Simulation summary

* Cd5STeSe3 (Cm, #8): DFT-r2SCAN ρ 6.744 g cm⁻³, mean nearest-neighbour distance 2.758 angstrom, a 13.47 angstrom, b-axis lattice constant 4.043 angstrom, c lattice constant 9.977 angstrom, β angle of the conventional unit cell 119.7 degrees
* Mg2Ga5 (I4/mmm, #139): DFT-r2SCAN D(E) averaged from about 0.4 eV below to about 0.4 eV above EF 0.228 states/eV per atom
* Ti2NbGe2 (P4/mbm), neutral Ti vacancy, 40-atom cell, from the pure elements: vdW-DF-cx (remark: doubtful: it includes the strain energy of another functional's geometry) E_form 3.19 eV
* Sc3SnCN (P-3m1, #164), neutral Sc monovacancy (V(Sc)) (next to 6 N), 36-atom simulation cell: DFT-HSE06 (remark: doubtful) D(E) averaged from about 0.4 eV below to about 0.4 eV above EF 0.249 states/eV per atom
* A15 Nb3Si, Co substitutional on Nb (Co(Nb)), 1 of 24 replaced: PET-OMat-S (machine-learned potential) substitution energy 0.47 eV
* CsAgBr2, (100) slab, ~10 Å thick, outermost Ag replaced by Li: vdW-DF3-opt1 EA 2.70 eV
* La3LuO6 (R-3, #148), N substitutional on O (N(O)) (site 1 of 2), 1 of 24 replaced: DFT-HSE06 a 10.08 angstrom, c lattice constant 11.74 angstrom, mean distance between the dopant and its 4 nearest neighbours 2.462 angstrom, ΔV_atom/V_atom 0.427 %
* zirconium disulfide, vanadium substitutional on Zr in a sheet, 6.25% V doping: DFT-HSE06 (remark: doubtful) calculated maximum gap around the Fermi energy 1.448 eV, calculated E_LUMO − E_HOMO 1.448 eV
* CuZnO2 (P3m1): DFT-r2SCAN D(E) averaged from about 0.4 eV below to about 0.4 eV above EF 0.753 states/eV per atom
* rock-salt aluminum nitride, Pd substitutional on Al (Pd(Al)), 1 of 27 replaced: DFT-r2SCAN substitution energy 6.61 eV
* YHfNi (P4/nmm): MACE-MPA-0 (machine-learned potential) bulk modulus B 79 GPa
* Zr3CoNi2Al3(10-10) surface (P-62m, #189), 5.9 Å thick film: DFT-r2SCAN mean nearest-neighbour distance 2.487 angstrom, film thickness measured between the outermost atomic centers 4.456 angstrom, shortest interatomic distance 2.351 angstrom